Computed values

Within DFT-PBEsol, a sheet of MoSeTe (+2.4% biaxial strain in its plane) is found to have a mean NN distance of 2.603 Å, a separation of the outermost nuclei along the surface normal of 3.413 Å, a shortest bond length from Se to its first coordination sphere of 2.550 Å and a longest Se–neighbour distance in the first coordination sphere of 2.550 Å.

Within PW91, LuYO3 in P3m1 (at 10 GPa) is found to have an average electron effective mass of 0.82 m₀.

NbW2PdSi5 in Cm (on the lattice of NbW2GeSi5) was studied in rev-vdW-DF2, where its near-Fermi-level density of states (DOS, window half-width ≈ 0.2 eV) equals 0.474 states/eV per atom.

NaLiTa2O6 in R3 was studied in DFT-PBE, where its lattice parameter a equals 5.398 Å, its lattice parameter c equals 13.89 Å, its ρ equals 6.931 g cm⁻³ and its mean NN distance equals 2.001 Å.

Na2AuP in Cmcm (+0.5% uniaxial strain along [001]) was studied in DFT-PBE (remark: without LO-TO splitting), where its ω_max(Γ) equals 331 cm^-1.

Within vdW-DF-cx, CuMnO2 in P-1 (+1.2% biaxial strain in the (100) plane) is found to have an average electron effective mass of 0.91 m₀.

BeZn2 in Amm2 (-0.5% biaxial strain in the (100) plane) was studied in DFT-PBE, where its near-Fermi-level density of states (DOS, window half-width ≈ 0.2 eV) equals 0.193 states/eV per atom, its elastic strain energy equals 0.422 meV per atom and its direction-averaged in-plane stress σ_ip (positive for tension) equals -0.854 GPa.

Within PET-OMat-S (machine-learned potential), PtAgSn2 in P-3m1 is found to have a bulk modulus of 67 GPa.

Within DFT-PBE, Be5Fe2Al4 in C2/m (-1.2% biaxial strain in the (001) plane) is found to have a near-Fermi-level density of states (DOS, window half-width ≈ 0.4 eV) of 0.379 states/eV per atom, an elastic strain energy of 3.273 meV per atom and a direction-averaged in-plane stress σ_ip (positive for tension) of -3.865 GPa.

Within hybrid DFT (HSE06), Pb2ZrHfO6 in Pmm2 is found to have a calculated E_g of 3.20 eV.

Within GFN1-xTB (tight binding), ZrMoS4 in P-6m2 (-0.8% uniaxial strain along [0001]) (remark: doubtful: it relaxed to a cell whose proportions differ from the given one's by over 8%) is found to have a volume of 19.3 A^3/atom.

Within rev-vdW-DF2, PbInNH2 in P-6m2 is found to have a formation energy from the elements of 0.57 eV atom⁻¹.